In-Ga-Zn oxide (amorphous, 3:1:1 metal atomic ratio), O atom (bonded to 3 In; 3.79 Å from the defect) at interstitial H (charge -1; as a hydroxyl; nearest metals In at 2.7 Å, In at 2.7 Å, In at 2.7 Å, In at 2.8 Å and Ga at 3.1 Å) by LAK on r2SCAN geometries (remark: such values missed their lab check; a learned potential made the glass; metals trap two of the electrons, and in HSE06 such forms are almost never as stable as charge +1; includes a lasting rearrangement of the glass) -> ¹⁷O quadrupolar coupling constant C_Q 5.52 MHz
a-HfO2 between two TiN(111) contacts (5.2 extra O/nm²), O atom (bonded to 3 Hf at 2.03 to 2.11 Å; 3.6 Å into the amorphous HfO2 from the electrode's outer plane) in a stack by r2SCAN ΔSCF (remark: atoms' shifts narrowly missed their lab check; one small model of the interface; the stack has a lower, rebuilt form; the shift's zero is unsure by a few tenths of an eV) -> ΔBE(O 1s) vs. the mean in amorphous HfO2 at 3–5.5 Å from the metal -0.11 eV
In-Ga-Zn oxide (amorphous, 3:2:1 metal atomic ratio), O vacancy with one H 3.4 Å away (charge 0; as H on metal; the missing O was bonded to 1 Ga and 3 Zn; the metals nearest to the vacant site are Zn at 1.7 Å, Ga at 1.8 Å, Zn at 2.0 Å, In at 3.2 Å and Ga at 3.5 Å) by HSE06 on r2SCAN geometries (remark: not checked against measurements; a learned potential made the glass; this form is never the stable one in HSE06) -> standard deviation of the full EPR spectrum due to In, Ga and H hyperfine splittings 68.2 mT, rms width of the whole ESR spectrum from In, Ga and H hyperfine coupling with the dominant nucleus omitted 6.4 mT, spin delocalization (participation ratio, fraction of the ~170-atom cell) 0.037
4H-SiC (P63mc), vanadium-on-Si substitution adjacent to the H interstitial, 4H polytype, charge -1, nearly C3v symmetry, local vibrational mode: the highest of 3, mainly a stretch of V-H by DFT-r2SCAN -> deuterium isotopic shift Δν in the harmonic approximation (D substituted for the defect H) -504.6 cm-1, harmonic frequency ratio r = ω(H)/ω(D) for deuterium substitution of the defect's hydrogen 1.396
hexagonal La2O3, Cu_La, defect charge of 0 by DFT-r2SCAN (remark: such values missed their lab check, which had only other elements) -> initial-state La 3d core-level binding energy shift relative to the pristine crystal, averaged over 2 atoms at 3.6 Å from the defect center (lower value of 2 inequivalent site types at that distance) -0.03 eV, average initial-state La 3d core-level shift (CLS, binding-energy scale) from pristine bulk for 2 atoms in the shell 3.6 Å from the defect center, higher in value of the shell's 2 environments 0.04 eV, La 3d XPS binding energy shift from the pristine host (initial-state approximation, one atom 3.7 Å away from the defect center) 0.14 eV, La 3d XPS binding energy shift from the pristine host (initial-state approximation, one atom 5.8 Å away from the defect center) -0.33 eV, La 3d XPS binding energy shift from the pristine host (initial-state approximation, one atom 5.9 Å away from the defect center) -0.35 eV
hydrogen-terminated silicon (110) with one Si-H bond per top-layer atom, etch step (*Si)(*SiH)2Si(CH3) + HCl(g) → (*Si)(*SiH)SiCl(CH3) + *SiH2 (HCl breaking the Si-Si chain bond), 1.25 nm² supercell by r2SCAN+rVV10 -> change in the slab's outward dipole per simulation cell on going from the unreacted surface to the saddle point -0.66 e Å, Hirshfeld atomic charge q(Cl) of the reacting atom at the TS -0.32 e, Hirshfeld atomic charge q(H) of the reacting atom at the TS -0.05 e, out-of-plane dipole change per cell with the reaction products still adsorbed (relative to the surface before reaction, positive outwards) -0.25 e Å
In-Zn-O in the amorphous phase (In:Zn at. ratio 1:2), O atom (neighbours Zn at 2.01 Å (which has 4 O), Zn at 2.01 Å (4 O), Zn at 2.04 Å (4 O), In at 2.21 Å (6 O)), quenched structure 7, no defects by HSE06 ΔSCF on r2SCAN geometries (remark: not checked against measurements; a learned potential made the glass) -> O 1s BE shift vs. mean O BE of the defect-free film 0.21 eV
the reaction H2O* + F* → HF* + OH* on Ir(100) by harmonic transition-state theory on r2SCAN+rVV10//rev-vdW-DF2 (remark: the same calculation in rev-vdW-DF2 missed its lab check on barriers; a lower minimum than the products' lies just after the saddle) -> log₁₀(k_−1/s⁻¹), reverse step, per site with θ = 1 for each reacting adsorbate, T = 300 °C 12.3
In-Ga-Zn oxide (amorphous, 2:3:1 metal atomic ratio), Ga atom (bonded to 4 O; 2.98 Å from the defect) at an O vacancy holding one H (charge +1; as H on metal; the missing O was bonded to 1 In, 2 Ga and 1 Zn; nearest metals Ga at 2.0 Å, Zn at 2.1 Å, In at 2.3 Å, Ga at 2.4 Å and Ga at 3.4 Å) by DFT-r2SCAN (remark: not checked against measurements; a learned potential made the glass; includes a lasting rearrangement of the glass; without the cell's charged background, about 0.2 eV higher per unit of positive charge; with the core hole its sign may differ) -> initial-state Ga 1s core-level shift (CLS) from the mean Ga binding energy in the defect-free film 0.02 eV, initial-state contribution to the Ga 1s binding energy shift, referenced to the same atom with no defect present -0.13 eV
a-InGaZnO4 (6.9 OH/nm²), band of the O-H stretch of OH bonded to Ga (one mode per cell) at the reacting site before the step O-H* + O-SiH2(NEt2)* → (O)2SiH2* + HNEt2 (earlier: SiH2(NEt2)2 binds at O-H and loses NEt2 as HNEt2), 1.2 nm² supercell by rev-vdW-DF2 (remark: such values missed their lab check in r2SCAN+rVV10; one small patch, and a learned potential made the glass) -> harmonic frequency 3662 cm-1
monoclinic P21/c HfO2 with 3.12% cation-site Be doping and 1.56% of O sites vacant for charge compensation, epitaxially strained to the (111) plane of the polar phase at -2% biaxial strain, in its own lowest-energy orientation, single Hf31BeO63 SQS by r2SCAN+rVV10 (remark: the monoclinic phase is strongly distorted) -> mean net Bader charge of Be 1.76 e, mean net Bader charge of Hf 2.72 e, mean net Bader charge of O -1.37 e
pristine cobalt (0001) substrate, Ti atom (in C6H18N3Ti; bonded to 3 N, and to 2 Co of the surface) of the adsorbed product of the step Ti(NMe2)4 → Ti(NMe2)3* + NMe2*, coverage 1.19 × 10¹⁴ cm⁻² by r2SCAN on r2SCAN+rVV10 geometries (remark: the product may have lower forms) -> ground-state Bader charge of Ti 1.82 e, net Bader charge of the core-ionized titanium atom, core-hole charge included 1.44 e, ground-state local spin moment of Ti -0.24 μB, Ti local spin moment in the core-ionized state -1.68 μB, number of electrons gained by the adsorbate on core-hole formation from Bader analysis, which overestimates the charge transfer 1.17
single Au atom adsorbed on Al(111) at a biaxial strain of −1.5% by transition-state theory on RPBE with r2SCAN+rVV10's prefactor (remark: not checked against measurements; the prefactor is assumed, and may be tenfold off) -> rate constant kex(25 °C) per path for exchange with a surface atom 30 s⁻¹, rate constant kex(100 °C) per path for exchange with a surface atom 4100 s⁻¹, rate constant kex(250 °C) per path for exchange with a surface atom 1.1e+06 s⁻¹, rate constant kex(400 °C) per path for exchange with a surface atom 2.6e+07 s⁻¹
conversion of adsorbed CH2C(C)C(CH3)CO and adsorbed oxygen into adsorbed CHC(C)C(CH3)CO and adsorbed OH on Ru(10-15) by rev-vdW-DF2 (remark: the barrier may be far too high, as the path may not begin at the reactant's lowest pose) -> imaginary frequency of the transition state (magnitude, rigid slab) 1389 cm-1
Mo((CH3)3CN)2(N(CH3)2)2 adsorbed on Mo(321) precovered with 16.2 B per nm², 1.67 nm² cell by rev-vdW-DF2 (remark: this method missed its lab check on clean surfaces; an adsorbed state may be short-lived; the clean surface was searched harder than the layer) -> adsorption energy relative to that on the clean surface (positive = destabilized) 0.40 eV
RuO4 adsorbed on Ge(100)-(2×1), with one OH and one H on each dimer, and every OH on the same side of the row, coverage 0.78 per nm², reacted: RuO4H (with H from the surface, on Ge) by HSE06-D3//r2SCAN+rVV10 (remark: not checked against measurements; other products may be lower) -> adsorption energy of the reacted state relative to the gas-phase molecule (negative if exothermic) -4.86 eV